Calculations on MoSe3Y in P3m1 (uniaxial strain ε = +0.75% along [11-20]) with PBE+D3(BJ) yield a lattice constant a of 3.944 Å, a lattice constant c of 9.511 Å, a density of 5.438 g/cm³, a mean distance to the nearest neighbour of 2.555 Å, a shortest distance from Y to its first shell of neighbours of 2.734 Å and a longest distance from Y to its first shell of neighbours of 2.899 Å. With DFT-PBE, we obtain for GeN4SiZn2 in Pc (uniaxial strain ε = -1.5% along [001]) a lattice constant a of 5.147 Å, a lattice constant b of 5.415 Å, a lattice constant c of 8.089 Å, a density of 5.396 g/cm³, a mean distance to the nearest neighbour of 1.841 Å and a shortest distance from N to its first shell of neighbours of 1.748 Å. With DFT-PBE, we obtain for CdMnSSe in P3m1 (collinear AFM, moments changing sign from one (0001) plane to the next) a lattice constant a of 4.197 Å, a lattice constant c of 6.794 Å, a density of 4.460 g/cm³ and a mean distance to the nearest neighbour of 2.481 Å. With DFT-PBE, we obtain for CoGa3Tm2 in P6_3/mmc a lattice constant a of 5.434 Å and a lattice constant c of 8.375 Å. Calculations on MnO6Sr2Ti in Fm-3m with DFT (LDA) yield a lattice constant a of 7.588 Å, a density of 5.687 g/cm³ and a mean distance to the nearest neighbour of 2.035 Å. Calculations on Zn3GaN in Pm-3m with DFT-PBEsol yield a lattice constant a of 4.123 Å, a density of 6.629 g/cm³ and a mean distance to the nearest neighbour of 2.232 Å. Calculations on RuPdGe in P4/nmm with DFT-PBE yield a lattice constant a of 3.852 Å, a lattice constant c of 6.327 Å, a density of 9.908 g/cm³, a mean distance to the nearest neighbour of 2.479 Å, a shortest distance from Ge to its first shell of neighbours of 2.461 Å and a longest distance from Ge to its first shell of neighbours of 2.796 Å. Calculations on CoFeNi2 in Pmm2 ((100) biaxial strain, ε = -1.2%) with DFT-PBEsol yield a lattice constant a of 3.525 Å, a lattice constant b of 3.465 Å, a lattice constant c of 10.28 Å, a density of 9.210 g/cm³, a mean distance to the nearest neighbour of 2.428 Å and a shortest distance from Ni to its first shell of neighbours of 2.420 Å. Calculations on Co2HfSi2W in Pmc2_1 with DFT-PBE yield a lattice constant a of 3.685 Å, a lattice constant b of 7.052 Å, a lattice constant c of 6.206 Å, a density of 11.05 g/cm³ and a mean distance to the nearest neighbour of 2.395 Å. Calculations on 2H-SiC in P63mc (at 5 GPa) with DFT-PBE yield a lattice constant a of 3.069 Å, a lattice constant c of 5.036 Å, a density of 3.242 g/cm³, a mean distance to the nearest neighbour of 1.879 Å, a shortest distance from Si to its first shell of neighbours of 1.879 Å and a longest distance from Si to its first shell of neighbours of 1.892 Å. Measurements on SiC (2H wurtzite, P63mc) at ambient pressure find a density of 3.2 g/cm³ (single crystal, X-ray density, X-ray diffraction). Measurements on SiC (2H, P63mc) at ambient pressure find a = 3.08 Å (approximate value). With DFT-PBEsol, we obtain for AsBaNi2P in I4mm ((001) biaxial strain, ε = +0.5%) a lattice constant a of 3.981 Å, a lattice constant c of 11.81 Å, a density of 6.400 g/cm³, a mean distance to the nearest neighbour of 2.476 Å, a shortest distance from Ni to its first shell of neighbours of 2.227 Å and a longest distance from Ni to its first shell of neighbours of 2.335 Å. With DFT (LDA), we obtain for BaCaCl2F2 in P4mm (uniaxial strain ε = -1.6% along [001]) a lattice constant a of 4.063 Å, a lattice constant c of 6.777 Å, a density of 4.249 g/cm³, a mean distance to the nearest neighbour of 2.581 Å, a shortest distance from F to its first shell of neighbours of 2.353 Å and a longest distance from F to its first shell of neighbours of 2.980 Å.